First-principles data

r²SCAN with HSE06 band edges gives the H_i defect in Ag3Sn2Ge3P6 (space group I-43m, #217) a charge-state transition level (+1/-1) referenced to the VBM of 0.30 eV and a charge-state transition level (+1/-1) under the CBM of 0.20 eV. DFT-HSE06 gives the La_Ba defect in ordered Ba1.5Ca0.5Si (space group Ibam, #72) (site 4a: 0 0 0.25) (remark: further charges may be stable) a charge-state transition level (+1/0) referenced to the VBM of 0.34 eV and a charge-state transition level (+1/0) under the CBM of 0.00 eV. DFT-HSE06 gives the V_F defect in K2AlF5·H2O (space group Cmcm, #63) (reduced coordinates (0.2, 0, 0), position 8e) a charge-state transition level (+1/0) referenced to the VBM of 6.48 eV, a charge-state transition level (+1/0) under the CBM of 1.87 eV, a charge-state transition level (0/-1) referenced to the VBM of 7.38 eV and a charge-state transition level (0/-1) under the CBM of 0.98 eV. r²SCAN+rVV10 with HSE06 band edges gives the V_Mg defect in ordered Mg0.25Hg0.75Te (space group P-43m, #215) (remark: further charges may be stable) a charge-state transition level (+2/0) referenced to the VBM of 0.10 eV, a charge-state transition level (+2/0) under the CBM of 0.67 eV, a charge-state transition level (0/-2) referenced to the VBM of 0.28 eV and a charge-state transition level (0/-2) under the CBM of 0.49 eV. PBE0 gives the S_O-S_O complex in β-gallia (remark: S_O–S_O(+4) may not be converged; the host may rearrange around S_O–S_O(+4)) a charge-state transition level (+4/+2) referenced to the VBM of 1.08 eV. r²SCAN with HSE06 band edges predicts that the Si_Sb defect in ScGeSbO6 (space group P4_2nm, #102) (remark: further charges may be stable) has a charge-state transition level (0/-1) referenced to the VBM of 1.16 eV and a charge-state transition level (0/-1) under the CBM of 2.63 eV. DFT-HSE06 predicts that the V_Cs defect in CsLiHgTe2 (space group I-4m2, #119) has a charge-state transition level (0/-1) referenced to the VBM of 0.04 eV and a charge-state transition level (0/-1) under the CBM of 1.46 eV. r²SCAN with HSE06 band edges predicts that the Na_i defect in Na2PdO2 (space group Immm, #71) (remark: further charges may be stable) has a charge-state transition level (+1/0) referenced to the VBM of 2.14 eV and a charge-state transition level (+1/0) under the CBM of 0.97 eV.